Relaxed structures from a DFT study of interstitial C near the interface of nitrided SiO2 on the polar faces of 4H-SiC

They can include metastable forms and reference structures, such as a clean host or a free molecule. Learned potentials proposed many of the starting structures, and made any amorphous part.

A periodic cell (C84H3N13O62Si122, charge +1, net moment 1 μB), relaxed in r2SCAN:
284
Lattice="11.0972 0 0 -0.4268 11.089 0 -0.4669 -0.38 26.8402" pbc="T T T"
C 7.962 0.649 0.628
C 2.026 2.031 0.736
C 3.281 7.265 0.709
C 0.196 7.907 0.706
C 10.104 2.888 0.778
C 6.332 6.493 0.773
N 4.997 1.348 0.938
C 1.196 5.024 0.861
N 8.367 8.759 0.914
N 5.399 9.533 0.891
N 10.548 10.931 0.944
N 7.09 3.573 0.966
N 4.186 4.255 0.982
N 9.243 5.795 1.015
N 2.446 10.217 0.952
Si 9.722 1.092 1.339
Si 5.019 7.824 1.311
Si 1.986 8.52 1.348
Si 10.043 9.251 1.329
Si 7.09 9.966 1.313
Si 1.577 0.292 1.386
Si 6.669 1.871 1.377
Si 3.755 2.562 1.387
Si 0.745 3.299 1.424
Si 8.77 4.101 1.432
Si 5.836 4.747 1.443
Si 2.933 5.484 1.429
Si 8.043 7.046 1.425
Si 4.133 10.728 1.383
Si -0.168 6.217 1.486
C 9.682 1.104 3.238
C 4.988 7.746 3.22
C 1.987 8.471 3.244
C 10.122 9.208 3.235
C 7.123 9.995 3.223
C 1.579 0.352 3.271
C 6.703 1.832 3.263
C 3.71 2.566 3.277
C 0.736 3.305 3.294
C 8.828 4.057 3.302
C 5.853 4.801 3.309
C 2.875 5.537 3.298
C -0.124 6.257 3.333
C 7.976 7.028 3.296
C 4.138 10.707 3.268
Si 6.271 0.115 3.901
Si 3.286 0.845 3.911
Si 0.299 1.578 3.901
Si 8.404 2.326 3.905
Si 5.423 3.066 3.916
Si 2.446 3.803 3.92
Si 10.542 4.532 3.933
Si 7.554 5.299 3.932
Si 4.578 6.034 3.916
Si 1.587 6.76 3.92
Si 9.687 7.508 3.925
Si 6.695 8.265 3.886
Si 3.706 8.98 3.882
Si 0.72 9.713 3.893
Si 8.836 10.458 3.871
C 6.275 0.117 5.8
C 3.292 0.853 5.804
C 0.302 1.586 5.793
C 8.412 2.329 5.797
C 5.432 3.073 5.804
C 2.446 3.813 5.806
C 10.548 4.545 5.813
C 7.558 5.301 5.813
C 4.579 6.04 5.804
C 1.588 6.769 5.811
C 9.688 7.514 5.809
C 6.695 8.258 5.79
C 3.711 8.983 5.789
C 0.728 9.715 5.789
C 8.837 10.458 5.774
Si 1.584 0.35 6.412
Si 9.691 1.09 6.406
Si 6.707 1.84 6.429
Si 3.727 2.581 6.423
Si 0.737 3.314 6.42
Si 8.833 4.062 6.418
Si 5.852 4.803 6.432
Si 2.876 5.542 6.425
Si -0.127 6.281 6.421
Si 7.98 7.026 6.43
Si 4.993 7.762 6.43
Si 2.009 8.492 6.434
Si 10.119 9.236 6.424
Si 7.129 9.977 6.42
Si 4.142 10.709 6.427
C 1.591 0.35 8.294
C 9.695 1.09 8.287
C 6.71 1.848 8.32
C 3.736 2.589 8.304
C 0.741 3.322 8.302
C 8.831 4.074 8.291
C 5.852 4.807 8.323
C 2.881 5.548 8.307
C -0.128 6.292 8.299
C 7.985 7.029 8.324
C 4.995 7.762 8.324
C 2.011 8.497 8.334
C 10.125 9.244 8.319
C 7.131 9.979 8.315
C 4.143 10.712 8.326
Si -0.11 -0.119 8.943
Si 7.991 0.615 8.942
Si 2.039 2.066 8.901
Si 10.099 2.826 8.877
Si 7.136 3.579 8.945
Si 1.168 5.081 8.902
Si 9.272 5.791 8.941
Si 8.417 8.758 8.948
Si 5.002 1.353 8.951
Si 4.148 4.314 8.959
Si 6.276 6.534 8.954
Si 3.292 7.265 8.969
Si 0.299 8.006 8.959
Si 5.424 9.481 8.957
Si 2.435 10.221 8.968
C 10.096 2.831 10.728
C 7.997 0.626 10.842
C 2.053 2.061 10.767
C 7.145 3.589 10.844
C 1.172 5.098 10.767
C 9.277 5.794 10.845
C 8.424 8.771 10.844
C -0.097 -0.105 10.85
C 5 1.359 10.852
C 4.153 4.321 10.872
C 6.282 6.539 10.853
C 3.286 7.264 10.881
C 0.291 8.006 10.87
C 5.422 9.477 10.861
C 2.434 10.221 10.887
Si 0.741 3.327 11.168
Si 9.721 1.138 11.437
Si 8.873 4.059 11.446
Si 7.998 7.041 11.447
Si 1.601 0.389 11.516
Si 6.709 1.865 11.452
Si 3.713 2.595 11.478
Si 5.872 4.817 11.486
Si 2.851 5.534 11.504
Si -0.115 6.268 11.496
Si 4.993 7.747 11.505
Si 1.991 8.489 11.505
Si 10.133 9.27 11.475
Si 7.129 9.991 11.459
Si 4.152 10.72 11.479
C 0.747 3.327 12.895
C 9.742 1.168 13.335
C 6.699 1.881 13.331
C 8.009 7.057 13.316
C 3.703 2.613 13.396
C 8.911 4.051 13.372
C 5.914 4.835 13.403
C 4.977 7.725 13.434
C 1.973 8.486 13.4
C 10.136 9.304 13.384
C 7.129 10.005 13.351
C 4.157 10.711 13.38
C 1.61 0.419 13.523
C 2.832 5.504 13.45
C -0.125 6.25 13.457
Si 0.371 1.839 13.917
Si 8.428 2.358 13.925
Si 2.223 3.738 13.912
Si -0.366 4.382 13.915
Si 7.67 5.331 13.935
Si 8.837 10.54 13.913
Si 6.282 0.154 13.961
Si 3.358 0.89 14.031
Si 5.441 3.134 13.996
Si 9.688 7.586 13.964
Si 6.71 8.262 13.983
Si 3.692 8.984 13.951
Si 4.561 5.968 14.062
Si 1.565 6.73 14.095
Si 0.727 9.752 14.093
C 0.737 3.306 15.219
H 6.723 8.262 15.466
O 8.446 2.179 15.574
O 7.945 5.461 15.559
O 3.477 8.958 15.578
O 8.639 10.7 15.561
N 6.373 0.406 15.729
O 3.701 0.976 15.658
O 4.573 5.698 15.71
N 9.507 7.801 15.683
N 5.428 3.122 15.767
N 1.595 6.804 15.879
N 0.726 9.46 15.867
Si 8.019 0.722 16.153
Si 5.124 1.48 16.296
H 0.719 3.286 16.308
Si 2.126 8.43 16.304
Si 8.968 6.351 16.438
Si 5.045 4.519 16.735
Si 10.441 8.819 16.723
O 10.327 5.484 16.766
Si 0.583 6.303 17.211
O 8.218 0.735 17.744
O 8.189 6.854 17.738
O 3.951 3.948 17.834
O 6.124 5.219 17.752
O 0.017 7.752 17.761
O 2.645 8.287 17.819
O 4.992 1.536 17.923
O 9.658 9.711 17.906
Si 6.822 6.472 18.487
O 1.122 5.712 18.65
O 5.868 7.79 18.572
Si 4 2.584 18.707
O 0.209 0.744 18.848
O 2.505 1.967 18.752
O 1.96 10.383 19.095
Si 7.564 0.521 19.16
O 6.074 10.428 19.241
Si 10.009 10.531 19.223
Si 2.473 8.858 19.296
Si 1.747 0.741 19.412
Si 5.521 8.932 19.658
O 7.248 1.945 19.802
O 7.356 6.119 19.968
O 3.944 8.964 19.971
O 9.007 0.032 20.051
O 10.108 6.429 20.12
Si 0.662 6.455 20.054
O 1.475 7.888 20.133
O 4.47 2.718 20.236
O 8.814 4.085 20.512
O -0.385 9.827 20.517
Si 8.755 5.716 20.677
O 1.628 0.799 21.04
Si 7.789 2.943 20.988
O 6.325 8.578 21.003
O 1.107 5.688 21.412
Si 5.086 2.632 21.723
O 6.462 3.513 21.697
Si 0.314 10.716 21.74
Si 9.051 0.416 21.804
O 8.616 1.933 21.954
O 5.546 1.133 22.165
O 8.564 6.07 22.23
O 10.515 0.281 22.409
O 7.584 10.465 22.361
Si 6.573 9.19 22.46
O 4.007 3.116 22.788
O 1.206 9.951 22.822
Si 1.246 5.76 23.023
O 5.222 9.773 23.088
O 7.243 8.09 23.365
Si 5.308 0.212 23.488
O 1.839 4.348 23.513
Si 7.702 6.557 23.491
O 2.275 6.924 23.464
O 6.387 5.635 23.681
O 3.734 0.249 23.788
O -0.143 6.026 23.78
Si 3.181 3.66 24.06
Si 2.064 10.381 24.154
O 4.577 7.298 24.629
O 9.223 9.66 24.724
O 6.232 0.659 24.75
O 4.175 4.683 24.81
Si 5.283 5.851 24.838
O 8.604 6.55 24.806
Si 2.985 7.521 24.781
O 2.621 9.076 24.885
O 1.546 0.135 25.135
O 2.679 2.525 25.088
Si 10.058 5.973 25.131
O 8.401 2.026 25.185
O 0.012 2.178 25.202
C 8.669 10.553 25.228
O 9.814 4.378 25.432
Si 7.649 0.606 25.591
Si 1.459 1.649 25.712
Si 9.724 2.794 25.787
O 2.531 6.724 26.122
O -0.322 7.055 26.146
O 6.113 5.884 26.212
H 0.764 4.658 26.609

A periodic cell (C84H3N13O62Si122), relaxed in r2SCAN:
284
Lattice="11.0972 0 0 -0.4268 11.089 0 -0.4669 -0.38 26.8402" pbc="T T T"
C 8.038 0.669 0.482
C 2.049 2.049 0.729
C 3.307 7.279 0.691
C 0.229 7.93 0.687
C 10.15 2.927 0.801
C 6.357 6.504 0.756
N 5.028 1.363 0.907
C 1.236 5.044 0.868
N 8.398 8.764 0.889
N 5.428 9.552 0.859
N 2.471 10.236 0.941
N 10.576 10.961 0.915
N 7.12 3.599 0.956
N 4.215 4.272 0.971
N 9.27 5.81 1.005
Si 7.133 9.995 1.235
Si 9.749 1.117 1.297
Si 6.717 1.881 1.301
Si 5.047 7.843 1.282
Si 2.016 8.538 1.333
Si 10.068 9.275 1.299
Si 1.602 0.312 1.371
Si 3.784 2.576 1.363
Si 0.785 3.32 1.434
Si 8.796 4.123 1.43
Si 5.865 4.763 1.432
Si 2.966 5.503 1.424
Si 8.068 7.061 1.405
Si 4.163 10.745 1.355
Si -0.139 6.234 1.468
C 9.702 1.121 3.208
C 6.735 1.841 3.215
C 5.011 7.762 3.197
C 2.01 8.486 3.229
C 10.145 9.226 3.21
C 7.149 10.018 3.175
C 4.162 10.722 3.244
C 1.6 0.366 3.256
C 3.735 2.579 3.257
C 0.764 3.323 3.297
C 8.849 4.076 3.297
C 5.876 4.816 3.298
C 2.902 5.553 3.292
C -0.102 6.275 3.318
C 7.997 7.044 3.279
Si 8.855 10.476 3.841
Si 6.298 0.13 3.866
Si 3.309 0.858 3.892
Si 0.317 1.592 3.884
Si 8.424 2.339 3.881
Si 5.451 3.074 3.887
Si 2.474 3.818 3.912
Si 10.564 4.549 3.924
Si 7.575 5.316 3.92
Si 4.602 6.051 3.903
Si 1.609 6.775 3.908
Si 9.707 7.526 3.906
Si 6.717 8.288 3.855
Si 3.728 8.996 3.862
Si 0.74 9.727 3.875
C 6.292 0.13 5.773
C 3.306 0.864 5.786
C 0.314 1.598 5.777
C 8.426 2.342 5.778
C 5.449 3.083 5.781
C 2.463 3.825 5.796
C 10.563 4.56 5.802
C 7.572 5.315 5.801
C 4.595 6.054 5.791
C 1.602 6.782 5.798
C 9.702 7.528 5.792
C 6.709 8.274 5.766
C 3.725 8.995 5.771
C 0.741 9.727 5.773
C 8.851 10.471 5.75
Si 1.596 0.362 6.397
Si 9.703 1.101 6.39
Si 6.722 1.85 6.411
Si 3.744 2.591 6.408
Si 0.75 3.326 6.407
Si 8.846 4.075 6.404
Si 5.866 4.814 6.417
Si 2.89 5.555 6.414
Si -0.114 6.296 6.41
Si 7.992 7.042 6.416
Si 5.009 7.776 6.414
Si 2.022 8.505 6.42
Si 10.131 9.25 6.409
Si 7.142 9.991 6.401
Si 4.157 10.721 6.408
C 1.595 0.36 8.279
C 9.7 1.099 8.272
C 6.717 1.857 8.303
C 3.744 2.598 8.289
C 0.747 3.332 8.289
C 8.838 4.083 8.279
C 5.858 4.816 8.309
C 2.888 5.557 8.295
C -0.123 6.304 8.288
C 7.991 7.04 8.311
C 5.003 7.772 8.309
C 2.016 8.506 8.32
C 10.129 9.255 8.305
C 7.137 9.989 8.298
C 4.151 10.722 8.308
Si -0.107 -0.11 8.933
Si 7.996 0.624 8.932
Si 5.007 1.361 8.938
Si 2.044 2.075 8.888
Si 10.103 2.833 8.867
Si 7.141 3.588 8.935
Si 4.154 4.322 8.948
Si 1.173 5.091 8.892
Si 9.277 5.801 8.933
Si 6.281 6.542 8.944
Si 8.421 8.768 8.939
Si 5.43 9.49 8.945
Si 3.297 7.275 8.957
Si 0.302 8.018 8.952
Si 2.44 10.231 8.953
C 10.092 2.835 10.718
C -0.104 -0.099 10.84
C 7.994 0.632 10.832
C 4.998 1.364 10.835
C 2.05 2.068 10.751
C 7.144 3.596 10.832
C 1.17 5.106 10.756
C 9.277 5.801 10.838
C 6.28 6.544 10.843
C 8.42 8.778 10.835
C 5.42 9.483 10.848
C 4.152 4.328 10.859
C 3.284 7.27 10.868
C 0.285 8.017 10.863
C 2.429 10.228 10.867
Si 0.738 3.334 11.158
Si 9.715 1.143 11.439
Si 6.705 1.872 11.444
Si 8.871 4.064 11.442
Si 7.995 7.047 11.443
Si 1.594 0.394 11.504
Si 3.71 2.599 11.466
Si 5.87 4.821 11.483
Si 2.849 5.541 11.496
Si -0.116 6.277 11.496
Si 4.99 7.752 11.499
Si 1.989 8.496 11.495
Si 10.123 9.28 11.479
Si 7.125 9.998 11.458
Si 4.145 10.724 11.466
C 0.736 3.332 12.884
C 9.728 1.173 13.339
C 6.686 1.885 13.315
C 8 7.06 13.309
C 7.111 10.011 13.348
C 3.69 2.613 13.377
C 8.903 4.054 13.363
C 5.905 4.833 13.4
C 2.825 5.508 13.438
C 4.968 7.726 13.426
C 1.966 8.491 13.384
C 10.112 9.314 13.39
C 4.138 10.713 13.359
C 1.592 0.419 13.497
C -0.126 6.258 13.458
Si 0.36 1.841 13.907
Si 8.409 2.361 13.928
Si 2.215 3.739 13.899
Si -0.373 4.386 13.911
Si 7.662 5.333 13.932
Si 3.681 8.987 13.945
Si 8.806 10.556 13.95
Si 6.255 0.162 13.953
Si 3.333 0.889 14.009
Si 5.424 3.129 13.998
Si 9.676 7.589 13.972
Si 6.699 8.266 13.98
Si 4.552 5.965 14.062
Si 1.569 6.741 14.1
Si 0.712 9.75 14.082
C 0.735 3.303 15.206
O 7.943 5.458 15.549
H 6.711 8.261 15.461
O 3.633 0.967 15.634
O 8.391 2.195 15.569
O 3.475 8.954 15.571
O 8.559 10.739 15.588
N 6.299 0.413 15.7
O 4.545 5.682 15.704
N 9.493 7.794 15.685
N 5.372 3.105 15.763
N 0.715 9.45 15.836
N 1.629 6.818 15.884
Si 7.925 0.757 16.194
Si 5.048 1.465 16.301
H 0.72 3.278 16.295
Si 2.117 8.469 16.32
Si 8.969 6.337 16.444
Si 4.99 4.495 16.742
O 10.342 5.463 16.718
Si 10.454 8.8 16.727
Si 0.599 6.275 17.189
O 6.087 5.177 17.738
O 0.019 7.702 17.738
O 7.931 0.87 17.772
O 3.872 3.926 17.818
O 8.185 6.791 17.754
O 4.863 1.515 17.916
O 2.56 8.505 17.853
O 9.738 9.687 17.883
Si 6.832 6.377 18.525
O 1.15 5.676 18.615
Si 3.932 2.583 18.743
O 5.9 7.697 18.678
O 0.192 0.661 18.883
O 2.445 1.988 18.964
Si 7.56 0.389 19.257
O 5.937 10.377 19.269
Si 9.931 10.474 19.284
Si 2.425 8.894 19.404
O 2.003 10.453 19.475
Si 1.636 0.772 19.622
Si 5.495 8.87 19.726
O 8.465 10.792 19.827
O 7.396 5.875 19.948
Si 0.659 6.392 20.029
O 3.912 8.794 20.033
O 7.354 1.749 20.099
O 10.117 6.238 20.11
O 1.385 7.862 20.112
O 4.551 2.808 20.209
Si 8.775 5.541 20.728
O -0.48 9.872 20.666
O 8.877 3.91 20.782
O 6.276 8.525 21.094
O 1.301 0.951 21.215
Si 7.869 2.739 21.284
O 1.177 5.648 21.378
Si 5.092 2.61 21.712
O 6.496 3.408 21.849
Si 0.103 10.769 21.914
O 5.419 1.06 22.099
O 8.561 6.105 22.22
O 8.603 1.893 22.447
O 7.604 10.422 22.362
Si 6.582 9.191 22.516
O 3.978 3.093 22.76
O 1.216 9.993 22.807
O 10.452 0.158 22.917
Si 1.287 5.761 22.982
Si 8.872 0.456 23.167
O 5.241 9.776 23.198
O 2.332 6.905 23.435
Si 5.268 0.224 23.478
O 1.831 4.351 23.528
Si 7.708 6.552 23.492
O 7.249 8.09 23.45
O 6.396 5.626 23.678
O -0.107 6.08 23.719
O 3.718 0.25 23.861
Si 3.178 3.645 24.037
Si 2.041 10.373 24.151
C 9.959 8.941 24.407
O 6.182 0.836 24.691
O 4.593 7.29 24.654
O 4.183 4.663 24.791
Si 5.289 5.833 24.828
O 8.635 6.496 24.801
Si 2.998 7.515 24.767
O 2.589 9.055 24.882
O 2.651 2.526 25.077
Si 10.133 6.019 25.085
O 1.531 0.112 25.168
O -0.035 2.129 25.22
O 9.357 9.451 25.213
Si 7.713 0.831 25.308
O 8.319 2.373 25.314
O 10.013 4.45 25.472
Si 1.444 1.638 25.703
Si 9.768 2.9 25.833
O 2.542 6.713 26.112
O -0.264 7.091 26.123
O 6.129 5.861 26.202
H 0.812 4.671 26.618

A periodic cell (C84H3N13O62Si122, charge -1, net moment 1 μB), relaxed in r2SCAN:
284
Lattice="11.0972 0 0 -0.4268 11.089 0 -0.4669 -0.38 26.8402" pbc="T T T"
Si 9.88 9.482 0.251
C 0.132 8.011 0.432
C 7.925 0.714 0.666
C 1.997 2.09 0.726
C 3.242 7.322 0.701
C 10.082 2.962 0.804
C 6.29 6.563 0.769
N 8.282 8.836 0.78
N 10.505 11.063 0.848
N 4.967 1.415 0.936
C 1.157 5.112 0.857
N 5.348 9.602 0.888
N 2.4 10.302 0.937
N 7.053 3.64 0.969
N 4.147 4.322 0.981
N 9.191 5.871 0.976
Si 4.975 7.892 1.313
Si 1.912 8.604 1.274
Si 7.053 10.027 1.3
Si 1.518 0.356 1.381
Si 9.693 1.164 1.363
Si 6.636 1.937 1.384
Si 3.719 2.625 1.376
Si 0.72 3.375 1.422
Si 8.738 4.178 1.418
Si 5.8 4.814 1.438
Si 2.891 5.554 1.434
Si -0.232 6.35 1.408
Si 8.016 7.146 1.394
Si 4.089 10.795 1.374
C 9.656 1.159 3.243
C 4.959 7.804 3.219
C 1.95 8.527 3.195
C 7.097 10.042 3.208
C 1.536 0.407 3.261
C 6.672 1.892 3.267
C 3.679 2.623 3.271
C 0.71 3.366 3.291
C 8.798 4.123 3.29
C 5.822 4.86 3.306
C 2.844 5.593 3.299
C -0.159 6.34 3.277
C 7.95 7.101 3.272
C 10.095 9.27 3.323
C 4.103 10.766 3.259
Si 8.842 10.475 3.841
Si 6.247 0.162 3.885
Si 3.245 0.896 3.895
Si 0.267 1.632 3.895
Si 8.38 2.383 3.894
Si 5.393 3.122 3.909
Si 2.417 3.86 3.913
Si 10.517 4.611 3.898
Si 7.53 5.371 3.91
Si 4.547 6.093 3.907
Si 1.546 6.827 3.886
Si 9.67 7.616 3.894
Si 6.672 8.323 3.874
Si 3.661 9.033 3.855
Si 0.647 9.75 3.862
C 6.249 0.16 5.789
C 3.265 0.899 5.793
C 0.276 1.63 5.789
C 8.387 2.379 5.79
C 5.405 3.119 5.799
C 2.42 3.858 5.8
C 10.525 4.596 5.79
C 7.53 5.349 5.799
C 4.553 6.086 5.797
C 1.557 6.818 5.79
C 9.658 7.541 5.807
C 6.672 8.303 5.784
C 3.684 9.026 5.772
C 0.722 9.763 5.788
C 8.799 10.513 5.775
Si 1.559 0.387 6.401
Si 9.662 1.128 6.396
Si 6.683 1.882 6.414
Si 3.701 2.623 6.41
Si 0.708 3.358 6.402
Si 8.811 4.111 6.397
Si 5.829 4.849 6.418
Si 2.845 5.59 6.407
Si -0.157 6.329 6.406
Si 7.961 7.07 6.42
Si 4.971 7.808 6.413
Si 1.982 8.54 6.419
Si 10.095 9.278 6.385
Si 7.109 10.023 6.41
Si 4.115 10.75 6.407
C 1.567 0.385 8.289
C 9.673 1.125 8.283
C 6.689 1.879 8.311
C 3.715 2.62 8.295
C 0.718 3.356 8.292
C 8.812 4.108 8.28
C 5.832 4.84 8.313
C 2.86 5.58 8.295
C -0.147 6.324 8.293
C 7.962 7.061 8.32
C 4.974 7.795 8.314
C 1.991 8.525 8.327
C 10.103 9.277 8.304
C 7.107 10.011 8.312
C 4.122 10.743 8.314
Si -0.133 -0.092 8.932
Si 7.972 0.644 8.935
Si 4.981 1.382 8.938
Si 2.017 2.096 8.888
Si 10.078 2.855 8.868
Si 7.117 3.61 8.933
Si 4.128 4.344 8.943
Si 1.148 5.112 8.89
Si 9.253 5.822 8.931
Si 6.257 6.564 8.944
Si 0.275 8.039 8.946
Si 8.4 8.789 8.937
Si 5.404 9.511 8.947
Si 3.272 7.295 8.955
Si 2.413 10.251 8.953
C 10.077 2.848 10.723
C -0.118 -0.086 10.847
C 7.98 0.644 10.838
C 4.985 1.377 10.84
C 2.035 2.08 10.755
C 7.13 3.608 10.836
C 1.158 5.116 10.757
C 9.262 5.811 10.84
C 6.266 6.555 10.846
C 8.408 8.79 10.84
C 4.139 4.338 10.859
C 3.272 7.28 10.868
C 0.272 8.028 10.864
C 5.405 9.494 10.855
C 2.416 10.24 10.872
Si 0.724 3.345 11.157
Si 9.701 1.154 11.442
Si 6.694 1.882 11.446
Si 8.857 4.073 11.443
Si 7.983 7.058 11.44
Si 1.582 0.404 11.505
Si 3.696 2.609 11.464
Si 5.857 4.832 11.48
Si 2.839 5.549 11.489
Si -0.129 6.286 11.486
Si 4.979 7.76 11.496
Si 1.978 8.505 11.488
Si 10.113 9.29 11.479
Si 7.114 10.008 11.458
Si 4.133 10.736 11.467
C 0.731 3.331 12.884
C 9.724 1.175 13.348
C 6.684 1.886 13.321
C 7.997 7.063 13.309
C 3.686 2.614 13.38
C 8.898 4.052 13.371
C 5.902 4.835 13.401
C 2.827 5.505 13.431
C -0.13 6.256 13.445
C 4.969 7.725 13.424
C 1.971 8.489 13.376
C 10.116 9.316 13.397
C 7.113 10.012 13.35
C 4.139 10.718 13.364
C 1.593 0.42 13.509
Si 0.358 1.842 13.909
Si 8.405 2.359 13.945
Si 2.212 3.739 13.896
Si -0.375 4.386 13.909
Si 7.661 5.335 13.93
Si 3.688 8.987 13.932
Si 6.262 0.161 13.956
Si 3.337 0.891 14.021
Si 5.421 3.128 13.991
Si 9.678 7.586 13.961
Si 6.699 8.267 13.979
Si 8.809 10.555 13.954
Si 4.551 5.963 14.066
Si 1.568 6.733 14.073
Si 0.725 9.744 14.08
C 0.738 3.302 15.204
O 7.956 5.46 15.546
H 6.713 8.261 15.461
O 3.653 0.966 15.65
O 8.393 2.182 15.591
O 3.504 8.942 15.559
O 8.57 10.73 15.594
N 6.32 0.399 15.706
O 4.557 5.668 15.713
N 9.519 7.771 15.678
N 5.382 3.093 15.752
N 1.647 6.782 15.85
N 0.762 9.414 15.832
Si 7.941 0.738 16.221
Si 5.08 1.456 16.301
H 0.724 3.276 16.294
Si 2.159 8.414 16.292
Si 9.01 6.31 16.431
Si 5.035 4.478 16.736
O 10.38 5.426 16.676
Si -0.592 8.755 16.705
Si 0.634 6.232 17.161
O 6.188 5.117 17.688
O 0.053 7.654 17.729
O 7.963 0.819 17.807
O 8.285 6.735 17.783
O 2.641 8.337 17.813
O 9.804 9.677 17.832
O 4.975 1.507 17.922
O 3.969 3.918 17.869
Si 6.946 6.256 18.538
O 1.186 5.602 18.571
O 6.016 7.573 18.714
O 0.358 0.614 18.842
Si 4.074 2.571 18.782
O 2.598 1.947 18.971
Si 10.091 10.426 19.23
Si 7.699 0.311 19.314
Si 2.53 8.777 19.347
O 6.11 10.256 19.34
O 2.154 10.354 19.322
Si 1.819 0.68 19.552
Si 5.605 8.752 19.748
O 8.658 10.774 19.825
O 7.518 5.622 19.903
Si 0.739 6.289 20.011
O 4.01 8.702 19.986
O 1.491 7.756 20.08
O 7.501 1.635 20.214
O 4.714 2.773 20.245
O 10.201 6.091 20.159
O -0.252 9.738 20.529
Si 8.857 5.391 20.793
O 9.007 3.771 21.011
O 6.315 8.34 21.13
O 1.566 0.782 21.158
O 1.308 5.543 21.335
Si 8.011 2.554 21.469
Si 5.197 2.53 21.773
Si 0.358 10.586 21.801
O 6.633 3.25 21.995
O 5.46 0.972 22.148
O 8.538 6.1 22.198
O 7.69 10.265 22.24
Si 6.628 9.089 22.513
O 8.71 1.633 22.611
O 10.665 -0.041 22.71
O 4.051 3.034 22.776
O 1.401 9.839 22.789
Si 1.31 5.668 22.946
Si 9.126 0.114 23.103
O 5.283 9.698 23.152
Si 5.337 0.127 23.527
O 1.909 4.299 23.518
Si 7.723 6.508 23.512
O 2.219 6.894 23.459
O 7.248 8.033 23.515
O -0.153 5.88 23.579
O 6.436 5.55 23.712
O 3.796 0.169 23.946
Si 3.235 3.575 24.053
Si 2.097 10.309 24.19
O 4.554 7.209 24.486
O 6.274 0.659 24.744
O 4.237 4.579 24.82
Si 5.289 5.801 24.818
O 8.681 6.481 24.791
Si 2.982 7.457 24.759
C 8.491 10.648 24.908
Si 10.151 5.906 24.992
O 2.6 8.996 24.965
O 1.532 0.084 25.121
O 2.659 2.464 25.07
O -0.051 2.086 25.21
O 8.303 2.148 25.316
O 9.913 4.353 25.405
O 9.159 9.571 25.446
Si 7.648 0.655 25.654
Si 1.426 1.604 25.697
Si 9.711 2.801 25.814
O -0.124 6.963 25.945
O 2.646 6.637 26.119
O 6.076 5.957 26.209
H 0.768 4.71 26.609
